First-principles data

Task: estimate the r²SCAN+rVV10 result for the etch step (*C)3SiH + I(g) → (*C)3Si• + HI(g) (I• taking H) on hydrogen-terminated 4H-SiC(0001) with one Si-H bond per top-layer Si atom (periodic slab with a lateral area of 0.98 nm²) (remark: this method missed its lab check on barriers; no saddle was found; on the hexagonally stacked one of this polytype's two terraces; semilocal DFT tends to lower or remove radicals' barriers).
Answer: forward barrier from the adsorbed state 0.91 eV

Task: estimate the rev-vdW-DF2//r²SCAN+rVV10 result for the reaction Si-H* + HfCp(NMe2)3 → Si-NMe2* + HfH(C5H5)(NMe2)2 (ligand's swap with surface hydrogen) on H-passivated Si(100)-(2×1), each dimer atom bonded to one H (1.18 nm² slab cell) (remark: not checked against measurements; a lower path may exist).
Answer: E_a (relative to the adsorbed state) 1.25 eV, transition-state energy relative to the separated reactants 0.62 eV, E_b,rev referenced to the adsorbed products 0.85 eV and overall reaction barrier, maximum energy rise from any state to a subsequent state, including product desorption 1.25 eV

Task: estimate the r²SCAN+rVV10 result for the reaction PH3(g) → PH2* + H* (dissociative adsorption) at the two atoms of one dimer (bare Ge and bare Ge) on clean Ge(001)-(2×1) under +1.5% biaxial strain (2.64 nm² slab cell) (remark: this method missed its lab check on barriers).
Answer: E_a (relative to the adsorbed state) 0.82 eV, transition-state energy relative to the separated reactants -0.22 eV and reverse barrier 1.37 eV

Q: What does ωB97M-V//r²SCAN+rVV10 give for the reaction C2H3O2* + H* → AcOH at a full inhibitor layer of acetic acid (bound by AcOH + OH* → C2H3O2* + H2O; 0.7 per nm²) on methyl-functionalized amorphous SiO₂ (model of SiOCH) with 2.8 Si-CH₃/nm² and 1.4 OH/nm² (lateral cell area: 1.45 nm²) (remark: r2SCAN+rVV10 missed its lab check on layers' densities and losses; a lower path may exist; one patch of a glass that a learned potential made; the products lie above the transition state; the saddle may be that of another motion; the slab may have a lower form)?
A: The activation energy E_a is 0.89 eV.

Task: estimate the HSE06-D3(BJ)//r²SCAN+rVV10 with a ωB97M-V cluster correction result for the etch step (*N)2SiF2 + HF(g) → (*N)SiF3 + *NH (HF breaking the Si-N back bond; once the site has reacted with 1 HF) on a-Si₃N₄ with 4.3 NH₂/nm² and 4.3 NH/nm² (site: Si, initial bonds: F 1.59 Å, F 1.61 Å, N 1.73 Å, N 1.75 Å, bond broken: 1.73 Å, cell area: 1.16 nm²) (remark: r2SCAN+rVV10 missed its lab check on barriers; its edge-sharing tetrahedra may be unusually reactive; one patch of a glass that a learned potential made; one site of one small amorphous model; the surface is metastable, as it has a lower form).
Answer: forward barrier from the adsorbed state 1.29 eV, transition-state energy relative to the separated reactants 0.91 eV and reverse barrier 1.04 eV

Q: What does HSE06-D3(BJ)//r²SCAN+rVV10 give for the etch step *Al + *OH + HCl(g) → *Al-Cl + H2O(g) (HCl turning OH into H2O) on amorphous Al₂O₃ surface bearing 7.2 OH per square nanometre (lateral cell area of 1.11 nm²) (remark: not checked against measurements; a higher saddle may lie on the way; one patch of a glass that a learned potential made; the saddle covers only a later part of the step; the surface is metastable, as it has a lower form)?
A: The E_a from the initial state of the path is 0.27 eV, the transition-state energy relative to the separated reactants is -0.54 eV and the overall activation energy with desorption included, taken as the largest climb from any state to a later one is 0.28 eV.

Task: estimate the rev-vdW-DF2//r²SCAN+rVV10 result for the etch step (*GeH)(*Si)2SiH + HCl(g) → (*GeH)(*Si)SiHCl + *SiH (HCl breaking the Si-Si back bond) on dimerized Si₀.₅Ge₀.₅(100)-(2×1) with all dimer atoms singly capped by hydrogen (scission of the 2.36 Å bond at the Si center initially coordinated by one H (1.49 Å), two Si (2.35, 2.36 Å) and one Ge (2.46 Å), 1.22 nm² cell) (remark: r2SCAN+rVV10 missed its lab check on barriers; a lower path may exist; one random arrangement of the alloy).
Answer: forward barrier from the adsorbed state 1.24 eV, transition-state energy relative to the separated reactants 1.06 eV, reverse barrier 1.37 eV and overall reaction barrier, taken as the greatest climb from any state to one after it 1.24 eV

Q: What does RPBE//r²SCAN+rVV10 give for the reaction SiH3(NSi2H6) → SiH3* + NSi2H6* on clean Cu(111) (lateral cell area: 0.88 nm²) (remark: r2SCAN+rVV10 missed its lab check on barriers)?
A: The activation energy E_a referenced to the adsorbed state is 1.01 eV and the transition-state energy relative to the separated reactants is 2.05 eV.

Task: estimate the HSE06-D3(BJ)//r²SCAN+rVV10 result for the etch step *Hf + *OH + HF(g) + HF(g) → *Hf-F + HF(g) + H2O(g) (HF turning OH into H2O, with a second HF as the proton's relay) on hydroxylated monoclinic HfO₂(1̄11) with 2.3 terminal OH, 2.3 bridging OH and 2.3 H₂O per nm² (lateral cell area of 1.31 nm²) (remark: not checked against measurements; a barrierless path may exist; a higher saddle may lie on the way; a lower path may exist; the saddle covers only a later part of the step).
Answer: E_a from the initial state of the path 0.04 eV and transition-state energy relative to the separated reactants -2.20 eV

Task: estimate the rev-vdW-DF2//r²SCAN+rVV10 result for the reaction TiCl4 → TiCl3* + Cl* (with one of the surface's OH pulled off it and onto the Ti, so that the unit has no bond to the surface) on model native oxide of Cu: Cu₂O(100), bridging OH coverage 5.6 per nm² (lateral cell area: 1.43 nm²) (remark: r2SCAN+rVV10 missed its lab check on barriers; includes a rearrangement of the surface).
Answer: activation energy E_a referenced to the adsorbed state 0.03 eV

Q: What does RPBE//r²SCAN+rVV10 give for the reaction EtSH → SEt* + H* (dissociative adsorption) on clean W(110) (1.13 nm² slab cell) (remark: r2SCAN+rVV10 missed its lab check on barriers)?
A: The E_a (relative to the adsorbed state) is 0.25 eV, the transition-state energy relative to the separated reactants is -0.64 eV and the reverse barrier is 1.75 eV.